First-principles data

Crystal & Case & Functional & Remark & Result \\
\hline
CHCC(C)CHCHC* on Ir(211) & - & optB88-vdW//rev-vdW-DF2 & the same calculation in rev-vdW-DF2 missed its lab check & formation energy (against CH4(g) and H2(g)) 7.29 eV \\
CH3NH(ads) on CoSi2(110) with Co/Si termination & - & optB88-vdW//rev-vdW-DF2 & the same calculation in rev-vdW-DF2 missed its lab check & formation energy (against CH4(g), NH3(g) and H2(g)) -0.31 eV \\
O2 interstitial in amorphous In-Zn oxide with a cation ratio of In:Zn = 1:2 & at a site beside a void where it rests at charge 0 as a triplet O2 molecule, with O bonded to no metal, and O bonded to Zn at 2.34 Å, Zn at 2.44 Å, Fermi level at the conduction band minimum, against O2 gas & HSE06 (relaxed in HSE06) & a learned potential made the glass; not checked against measurements, and a related check on crystals missed; without dispersion; one site in one model & formation energy (charge -1) 0.81 eV; formation energy (charge -2) 0.54 eV \\
SiF2N(CH3)2 adsorbed on Ru/Si-terminated CsCl-type RuSi(110) & - & RPBE//rev-vdW-DF2 & the same calculation in rev-vdW-DF2 missed its lab check & formation energy (against CH4(g), NH3(g), SiH4(g), HF(g) and H2(g)) -0.85 eV \\
adsorbed AlCl3I on Al-terminated Al3Ti(110) & - & optB88-vdW//rev-vdW-DF2 & the same calculation in rev-vdW-DF2 missed its lab check; some starts fell apart, so it may be short-lived & formation energy (against Al(s), HCl(g), HI(g) and H2(g)) -6.24 eV \\
Cu adatom on fcc Cu(331) & larger supercell (180 sites), unreconstructed surface & RPBE & not checked against measurements & formation energy (against the bulk) 0.24 eV \\
CCHCHC(C)CCHO* on Ru(0001) & - & r2SCAN+rVV10//rev-vdW-DF2 & the same calculation in rev-vdW-DF2 missed its lab check & formation energy (against CH4(g), H2O(g) and H2(g)) 8.27 eV \\
CCCHCHCC* on Mo(321) & - & optB88-vdW//rev-vdW-DF2 & the same calculation in rev-vdW-DF2 missed its lab check & formation energy (against CH4(g) and H2(g)) 5.20 eV \\
Ni(CH3C(O)CC(CH3)O)(acac) adsorbed on Al/Ni-terminated NiAl(110) & acac: acetylacetonate & r2SCAN+rVV10//rev-vdW-DF2 & the same calculation in rev-vdW-DF2 missed its lab check & formation energy (against Ni(s), CH4(g), H2O(g) and H2(g)) 10.00 eV \\
CH3C(CH2)N(ads) on CoSi(100) with Co/Si termination & - & RPBE//rev-vdW-DF2 & the same calculation in rev-vdW-DF2 missed its lab check & formation energy (against CH4(g), NH3(g) and H2(g)) 3.80 eV \\
Ti(HCl)(NH2)Cl2 adsorbed on N/Ti-terminated TiN(100) & - & r2SCAN+rVV10//rev-vdW-DF2 & the same calculation in rev-vdW-DF2 missed its lab check & formation energy (against Ti(s), HCl(g), NH3(g) and H2(g)) -6.54 eV \\
interstitial F in amorphous In-Ga-Zn-O with an In:Ga:Zn atomic ratio of 2:3:1 & fluoride site at q = -1, bond lengths F–Ga 1.99 Å and F–In 2.10 Å, EF at the CBM, referenced to ½F2 & HISS & a learned potential made the glass; not checked against measurements; one site in one model & formation energy (charge -1) -3.62 eV \\
SiClI2 adsorbed on Si-terminated NbSi2(10-12) & - & r2SCAN+rVV10//rev-vdW-DF2 & the same calculation in rev-vdW-DF2 missed its lab check & formation energy (against HCl(g), SiH4(g), HI(g) and H2(g)) -3.53 eV \\
SiF2CH3* on Si-terminated C54-TiSi2(111) & - & r2SCAN+rVV10//rev-vdW-DF2 & the same calculation in rev-vdW-DF2 missed its lab check & formation energy (against CH4(g), SiH4(g), HF(g) and H2(g)) -2.93 eV \\
CHCHCHCHC/θ-CuAl2(001) (Al-terminated) & - & RPBE//rev-vdW-DF2 & the same calculation in rev-vdW-DF2 missed its lab check & formation energy (against CH4(g) and H2(g)) 7.09 eV \\
Ni(CH3CH(CH3)NCHCHNC(CH3)CH3) adsorbed on Ni/Si-terminated NiSi(111) & - & optB88-vdW//rev-vdW-DF2 & the same calculation in rev-vdW-DF2 missed its lab check & formation energy (against Ni(s), CH4(g), NH3(g) and H2(g)) 5.28 eV \\